First-principles data

PBE+D3(BJ) gives CdGeS2 (I4/mcm) (+0.75% uniaxial strain parallel to [001]) a calculated energy band gap of 0.00 eV.
PBE predicts that thortveitite-type zinc pyrovanadate (under 3 GPa pressure) (remark: doubtful) has a reciprocal of the direction-averaged inverse hole effective mass of 2.252 m_e.
PBEsol predicts that Al2RuB6 (R-3m) has a cell volume per atom of 8.4 Å³ per atom.
r2SCAN gives lanthanum scandate (LaScO3) (C2/m) a heat of formation of -3.78 eV per atom.
PBE gives VTaO4 (P-421m) (same cell size and shape as TaNbO4) a net magnetic moment μ of 0.33 μB/atom.
PBE+U predicts that Li2TlVO4 (P2/c) has a net magnetic moment μ of 0.00 μB/atom.
LDA predicts that NiTiSi2 (P4/mmm) (+3% (001) biaxial strain) has a wavenumber of the lowest-lying optical phonon at the Brillouin zone centre (negative if imaginary) of 106.0 1/cm.
HSEsol predicts that Hf2GeSiO8 (I-4m2) has a calculated energy band gap of 6.72 eV.
PBEsol predicts that AlFe2Mo (I4/mmm) (+2.25% (001) biaxial strain) has a cell volume per atom of 12.5 Å³ per atom.
PBE predicts that WTiN2 (R-3m) (under 3 GPa pressure) has a density of states within about 0.2 eV of the Fermi energy of 0.525 states/eV per atom and an average vF of 6.079 10⁵ m/s.
GFN1-xTB (tight binding) predicts that GaInN2 (P3m1) (-0.5% uniaxial strain parallel to [0001]) has an energy relative to the unstrained structure of 0.176 meV atom⁻¹ and a uniaxial stress σ (positive in tension) of -0.721 GPa.
r2SCAN gives CrMgBO4 (Ccc2) a net magnetic moment μ of 0.00 μB/atom.
MACE-MPA-0 (machine-learned potential) predicts that Mo2TaB6 (P6/mmm) has a heat of formation of -0.40 eV per atom.
LDA predicts that NiCoFe4 (Pm) has a density of states within about 0.2 eV of the Fermi energy of 1.013 states/eV per atom, a spin polarization near EF of -30.16 % and a max. atomic spin moment ms of 2.511 μ_B.
PET-OMat-S (machine-learned potential) predicts that InScYN3 (I4mm) ((110) in-plane biaxial strain of +4.5%, no out-of-plane cell relaxation) has an energy relative to the unstrained structure of 50.29 meV atom⁻¹ and a mean biaxial stress (tension positive) of 11.57 GPa.
r2SCAN predicts that IrRu (P4/mmm) (sheared by +0.75% between the [001] and [110] axes) has a density of states within about 0.2 eV of the Fermi energy of 0.841 states/eV per atom and an average vF of 7.243 10⁵ m/s.